Relaxed structures from a DFT study of Mn on Y's site in Y2O3 (Ia-3); on the Y site with 6 O at a mean 2.28 Å

They can include metastable forms, forms that only their symmetry keeps from distorting, and reference structures, such as a clean host or a free molecule. Many lattices were held, and may come from another functional. Learned potentials proposed many of the starting structures, and made any amorphous part.

A supercell with the defect (1 Mn, 96 O and 63 Y atoms, charge +1, net moment 3 μB), relaxed in HSE06:
160
Lattice="0 -10.6089 -10.6089 -10.6089 10.6089 0 10.6089 0 -10.6089" pbc="T T T"
O 6.77 -6.689 -20.172
O 9.563 -9.143 -19.834
O 1.375 -1.125 -19.729
Y 7.605 -5.31 -18.561
Y -2.305 -0.016 -18.564
Y 5.304 -2.656 -18.221
Y -0.006 2.647 -18.214
O 9.225 -6.35 -17.379
O 3.901 -4.263 -17.43
O 1.037 -3.812 -17.354
O 1.376 1.039 -17.408
O 6.346 -6.8 -17.287
O -1.041 -1.516 -17.317
O 6.799 -3.929 -16.953
O 3.819 -1.382 -16.964
O -1.496 1.373 -16.955
Y 7.954 -7.609 -15.897
Y 5.305 -5.304 -15.913
Y 2.655 -2.999 -15.93
Y -2.649 -2.307 -15.914
Y 0 0 -15.914
Y 2.649 2.307 -15.913
O 3.81 -6.68 -14.874
O -1.478 -3.925 -14.873
O 1.496 -1.373 -14.872
O -3.819 1.382 -14.863
O 9.12 -3.93 -14.789
O 4.263 -3.808 -14.541
O -4.253 -1.483 -14.529
O 6.355 -1.486 -14.531
O 1.041 1.516 -14.51
O -1.037 3.812 -14.474
O 3.92 -9.557 -14.431
O 6.707 -6.346 -14.398
O 1.384 -4.259 -14.448
O -1.376 -1.04 -14.419
O 3.922 1.051 -14.428
Y 5.305 -7.953 -13.606
Y 0.006 -2.648 -13.613
Y -2.301 -5.304 -13.259
Y 3.004 -5.299 -13.266
Y -2.992 0.019 -13.258
Y 2.305 0.016 -13.263
Y 7.612 0 -13.258
Y -2.24 5.278 -13.217
Y -0.001 -7.955 -12.91
Y 5.32 -2.65 -12.914
Y -5.292 -2.645 -12.913
Y 0.027 2.696 -12.849
O 1.383 -6.345 -12.101
O -3.926 -4.267 -12.093
O 6.744 -4.268 -12.101
O -6.698 -1.051 -12.098
O 3.931 -1.042 -12.105
O -1.375 1.125 -12.098
O 4.263 -6.783 -11.989
O -1.041 -3.812 -11.992
O 1.046 -1.465 -11.993
O -4.244 1.51 -11.977
O 6.344 1.494 -11.985
O 4.179 3.815 -11.984
O 1.266 4.482 -11.916
O -0.825 6.611 -11.875
O 3.839 -3.92 -11.655
O -3.81 -1.373 -11.653
O 1.484 -9.23 -11.647
O -1.493 -6.687 -11.65
O 6.82 -1.403 -11.65
O 1.492 1.44 -11.646
O -1.306 4.038 -11.433
Y -7.976 -2.322 -10.653
Y 2.65 -7.606 -10.61
Y -5.305 -5.302 -10.607
Y 0 -5.304 -10.609
Y 5.305 -5.307 -10.611
Y -2.65 -3.003 -10.608
Y 2.657 -2.301 -10.614
Y -5.305 0 -10.609
Y 0.002 0.001 -10.606
Y 5.304 0 -10.609
Y -2.633 2.323 -10.566
Y 7.952 2.301 -10.603
Y 2.609 3.065 -10.583
Mn 0.001 5.304 -10.609
Y -2.608 7.544 -10.636
O 1.306 6.571 -9.789
O 1.492 -3.922 -9.568
O -1.484 -1.378 -9.571
O -6.799 1.373 -9.565
O 3.789 1.403 -9.568
O -3.831 3.917 -9.57
O -1.493 9.169 -9.572
O 0.823 4 -9.344
O -1.265 6.127 -9.302
O 1.041 -6.797 -9.226
O -4.263 -3.826 -9.229
O -6.365 -1.51 -9.241
O 4.265 -1.494 -9.233
O -1.039 1.474 -9.222
O -4.18 6.793 -9.234
O -1.383 -4.263 -9.117
O 1.38 -1.041 -9.131
O 6.677 1.042 -9.113
O -3.911 1.051 -9.121
O -6.683 4.266 -9.125
O 3.865 4.267 -9.117
Y -0.027 7.913 -8.37
Y 0.001 -2.654 -8.308
Y -5.317 2.644 -8.305
Y 5.288 2.65 -8.304
Y 2.301 -5.305 -7.958
Y -7.617 -0.019 -7.96
Y 2.997 0 -7.96
Y -2.982 5.261 -7.976
Y 2.24 5.332 -8.001
Y -2.304 -0.012 -7.949
Y -0.043 2.672 -7.627
Y -5.286 7.954 -7.617
O -3.92 -1.051 -6.787
O 1.368 1.061 -6.814
O -1.388 4.265 -6.777
O -6.678 6.349 -6.8
O -3.922 9.558 -6.79
O 1.038 -3.821 -6.683
O -1.045 -1.495 -6.678
O -6.356 1.483 -6.689
O 4.254 1.486 -6.687
O -4.253 3.816 -6.697
O 3.821 -1.384 -6.356
O -1.488 1.393 -6.356
O 1.49 3.93 -6.431
O -3.795 6.673 -6.365
O -9.131 3.925 -6.345
Y -2.649 -2.312 -5.286
Y -5.304 0 -5.305
Y 0 0 -5.305
Y 5.304 0 -5.304
Y 2.649 2.313 -5.324
Y -2.66 3 -5.292
Y -10.607 5.302 -5.304
Y -5.305 5.304 -5.304
Y -0.003 5.307 -5.306
Y -7.949 7.609 -5.317
O 1.488 -1.393 -4.253
O -3.822 1.384 -4.253
O -6.814 3.936 -4.244
O 1.045 1.495 -3.932
O -1.038 3.821 -3.926
O -6.356 6.793 -3.911
O -1.368 -1.061 -3.795
O -3.931 4.26 -3.809
O -9.222 6.343 -3.831
Y 0.043 -2.672 -2.982
Y -5.323 2.655 -2.992
Y 2.304 0.013 -2.66
Y -7.627 5.348 -2.633
O -1.38 1.041 -1.478
O -9.57 9.136 -1.388
O -6.777 6.692 -1.039
Y -0.002 0 -0.003
